Simulation summary

Formula & Case & Functional & Remark & Result \\
\hline
gaseous SnMe2(OMe)2⁻ & doublet, anion of: dimethoxodimethyltin & ωB97X-D3(BJ) & - & highest Hirshfeld-integrated spin density on a single methyl ligand 0.06; integrated Hirshfeld spin density on each methoxo ligand 0.16 \\
gaseous SnMe3(OiPr)⁻ & doublet, anion of: isopropoxotrimethyltin & ωB97X-D3(BJ) & the ion is at best metastable & highest Hirshfeld-integrated spin density on a single methyl ligand 0.22; Hirshfeld spin population (N_α − N_β) of the iPrO moiety 0.20 \\
gaseous SiMe3(NHSiMe3)⁺ & doublet, cation of: hexamethyldisilazane (HMDS) & ωB97X-D3(BJ) & - & highest Hirshfeld-integrated spin density on a single methyl ligand 0.06; Hirshfeld spin population on the trimethylsilylamido ligand 0.88 \\
gaseous AlMe2(OtBu)⁻ & doublet, anion of: (tert-butoxo)dimethylaluminium & ωB97X-D3(BJ) & the ion is at best metastable & highest Hirshfeld-integrated spin density on a single methyl ligand 0.09; Hirshfeld spin population of the tert-butoxy group 0.12 \\
gaseous SnMe2F2⁺ & doublet, cation of: difluorodimethyltin & ωB97X-D3(BJ) & - & highest Hirshfeld-integrated spin density on a single methyl ligand 0.68; per-atom F Hirshfeld spin population 0.03 \\
gaseous InMe3(NH3)⁺ & doublet, cation of: amminetrimethylindium & ωB97X-D3(BJ) & - & highest Hirshfeld-integrated spin density on a single methyl ligand 0.80; Hirshfeld spin population of the ammine ligand 0.00 \\
gaseous ZnMe2(PH3)⁺ & doublet, cation of: dimethyl(phosphine)zinc & ωB97X-D3(BJ) & - & highest Hirshfeld-integrated spin density on a single methyl ligand 0.68; spin population on the PH3 fragment from Hirshfeld analysis 0.01 \\
gaseous SnMe3(CH2Ph)⁺ & doublet, cation of: (benzyl)trimethyltin & ωB97X-D3(BJ) & - & highest Hirshfeld-integrated spin density on a single methyl ligand 0.04; Hirshfeld spin population on the benzyl ligand 0.84 \\
gaseous InMe3(PH3)⁺ & doublet, cation of: trimethyl(phosphine)indium & ωB97X-D3(BJ) & - & highest Hirshfeld-integrated spin density on a single methyl ligand 0.79; spin population on the PH3 fragment from Hirshfeld analysis 0.01 \\
gaseous SiMe3(OEt)⁺ & doublet, cation of: ethoxytrimethylsilane & ωB97X-D3(BJ) & - & highest Hirshfeld-integrated spin density on a single methyl ligand 0.63; sum of Hirshfeld atomic spin populations over the ethoxide ligand 0.15 \\
gaseous SnMe3(NCO)⁺ & doublet, cation of: (isocyanato)trimethyltin & ωB97X-D3(BJ) & - & highest Hirshfeld-integrated spin density on a single methyl ligand 0.70; Hirshfeld spin population on the isocyanato ligand 0.07 \\
gaseous BMe3(NCMe)⁺ & doublet, cation of: (acetonitrile)trimethylboron & ωB97X-D3(BJ) & - & highest Hirshfeld-integrated spin density on a single methyl ligand 0.66; Hirshfeld spin population on the acetonitrile ligand 0.04 \\